First-principles data

crystal & space group & method & remark & formation enthalpy [eV/atom] & expt. \\
\hline
rhombohedral RaSrF$_{2}$ & R-3m & r2SCAN & - & -3.05 & - \\
tetragonal LaHf$_{2}$NbO$_{8}$ & I-4 & PBEsol & - & -3.29 & - \\
trigonal InAl$_{2}$PBi$_{2}$ & P3m1 & HSE06 & doubtful: it includes the strain energy of another functional's geometry & -0.07 & - \\
tetragonal Ti$_{2}$ZrVGe$_{2}$ & P-4m2 & PET-OMat-S (machine-learned potential) & - & -0.48 & - \\
tetragonal K$_{4}$InBr$_{5}$ & I4/m & GAM & doubtful: it includes the strain energy of another functional's geometry & -1.57 & - \\
tetragonal Zr$_{4}$RuPd & P4/mmm & PBEsol & - & -0.45 & - \\
trigonal Ga$_{2}$Al$_{2}$AsSb$_{3}$ & P3m1 & LDA & - & -0.14 & - \\
tetragonal BaPtGaSn$_{2}$ & I4mm & optB86b-vdW & - & -0.74 & - \\
Fe3NiB2 & Fmm2 & SevenNet-l3i5 (machine-learned potential) & - & -0.30 & - \\
tetragonal Pd$_{2}$InAl & P4/mmm & optB88-vdW & - & -0.66 & - \\
ScAlN2 & P4mm & PET-OMat-S (machine-learned potential) & - & -1.50 & - \\
β-Nb2C & P-31m & MS1 & - & -0.51 & Nb2C (phase not stated): formation enthalpy = -186.3 kJ/mol (298 K) \\
trigonal InAl$_{4}$BSb$_{6}$ & P3m1 & LDA+SOC & doubtful: it includes the strain energy of another functional's geometry & 0.08 & - \\
In5Ga3As8 & R3m & HSE06 & - & -0.37 & - \\
LuTaO4 & I41/a & r²SCAN+D3(BJ) & doubtful: it includes the strain energy of another functional's geometry & -3.54 & - \\
tetragonal CaLa$_{2}$Zn$_{3}$ & P4/mmm & r²SCAN+SOC & - & -0.30 & - \\
orthorhombic SnPbSeTe & Pmn2$_{1}$ & optB88-vdW & - & -0.42 & - \\
HfSi3C4 & R3m & OFR2 & - & -0.17 & - \\
triclinic Cd$_{4}$ZnHgSe$_{6}$ & P1 & MS2 & doubtful: it includes the strain energy of another functional's geometry & -0.52 & - \\
hexagonal Li$_{3}$Sr$_{3}$P$_{2}$Sb & P-62m & r2SCAN & - & -1.13 & - \\
monoclinic Hf$_{2}$TiSe$_{6}$ & C2/m & SOGGA11 & doubtful: it includes the strain energy of another functional's geometry & -1.29 & - \\
orthorhombic TaTiN$_{2}$ & Cmc2$_{1}$ & PET-OMat-S (machine-learned potential) & - & -1.39 & - \\
trigonal MgHg$_{2}$Cd$_{3}$S$_{3}$Te$_{3}$ & P31m & LDA & - & -0.47 & - \\
tetragonal ZrSc$_{7}$Sb$_{4}$ & I-42m & r2SCAN & - & -0.90 & - \\